Within r²SCAN+rVV10, Si₂Cl₆/W(110), clean surface (coverage 0.88 per nm², intact) (remark: this method missed its lab check; at best metastable, as a reacted form is lower in r2SCAN+rVV10) is found to have a binding energy to the surface (negative if bound) of -0.87 eV.
The reaction RuCp2 → C10H9Ru* + H* (by C-H scission; RuCp2 = bis(cyclopentadienyl)ruthenium) at a full inhibitor layer of aniline (bound by aniline → C6H6N* + ½ H2; 5.4 per nm²) on bare (111) face of copper (1.48 nm² cell, gas at 10 Pa) was studied in transition-state theory on optB88-vdW//r²SCAN+rVV10 (remark: not checked against measurements; a surface atom is drawn up, over an unknown barrier; from a constrained structure, not a true saddle; with estimated vibrations), where its E_a(from adsorbed state, 250 °C) in the Arrhenius rate law equals 3.03 eV, its log k (base 10, k in s⁻¹) for the surface reaction from the adsorbed state at 250 °C equals -16.5 and its log10 γ (γ = reaction probability per collision) at 250 °C equals -28.4.
An ordered monolayer of the alcohol C12H26O (R-OH → RO* + ½ H2, R = dodecyl) on bare Ru(0001) (4.54 molecules per nm², 2 per cell) was studied in optB88-vdW on rev-vdW-DF2 geometries (remark: this kind of calculation missed its lab check; such changes were mostly too negative; noisy by about 0.05 eV), where its WF shift vs. uncoated substrate equals -2.03 eV.
The complex formed by a hafnium-on-silicon substitution and an oxygen monovacancy in alpha-quartz SiO₂ (space group P3₂21) (net spin 0 μB at charge +2 and 1 μB at charge +1, in a metastable form at charge +2) was studied in HSE06 hybrid DFT (remark: one charge is never the lowest (negative U)), where its generalized coordinate change ΔQ, charge states +2/+1 equals 10.28 amu^½ Å and its maximum atomic displacement between charge states +2 and +1 equals 1.17 Å.
An H on metal at an O vacancy holding two H (charge 0) in gallium zinc oxide (amorphous, 2 Ga per 1 Zn) was studied in r2SCAN meta-GGA (remark: such values missed their lab check, which had only other elements; a learned potential made the glass), where its average absolute value of C_Q(²H) across 4 sites equals 0.084 MHz, its lower end of the range of ²H C_Q magnitudes at 4 sites equals 0.071 MHz, its maximum magnitude of the ²H quadrupolar coupling constant C_Q over 4 sites equals 0.096 MHz and its 1σ spread in the magnitude of C_Q(²H) across 4 sites equals 0.012 MHz.
the gas-phase reaction HfCp2Cl2 + SiH3OSiOSiH3 → Hf(SiCl(OSiH3)2)Cp2Cl (second reactant: a molecular model of a twofold Si, which is a silylene; surface modeled: silica) was studied in r²SCAN-D4//ωB97X-D3(BJ) (remark: not checked against measurements), where its singlet TS enthalpy relative to isolated reactants (T = 298 K) equals -26.1 kJ/mol.
Within r2SCAN meta-GGA, an O atom (bonded to 1 In and 2 Ga; 3.79 Å from the defect) at interstitial H (charge -1; as a hydroxyl; nearest metals Ga at 2.5 Å, In at 2.7 Å, Ga at 2.8 Å, In at 3.1 Å and Ga at 3.3 Å) in amorphous In-Ga oxide (In:Ga = 1:1) (remark: such values missed their lab check; a learned potential made the glass; it may ionize in a larger cell; metals trap two of the electrons, and in HSE06 such forms are almost never as stable as charge +1; includes a lasting rearrangement of the glass) is found to have a ¹⁷O QCC (C_Q) of 4.22 MHz and an EFG asymmetry parameter η of 0.67.
The complex formed by a carbon-on-oxygen substitution and the hydrogen interstitial in polar orthorhombic HfO₂ (space group Pca2₁) (charge -1, at a 4-fold site of O, C1 symmetry, local vibrational mode: the 3rd highest of 3) was studied in r2SCAN meta-GGA (remark: may lie within the host's longitudinal optical band), where its kinetic energy distribution (KED) fraction for the C atom in the defect equals 0.52, its kinetic energy distribution (KED) fraction for the H atom in the defect equals 0.22, its fraction of the mode's kinetic energy on one O atom 2.65 Å from the defect C atom equals 0.04 and its fraction of the mode's kinetic energy on one O atom 2.60 Å from the defect C atom equals 0.02.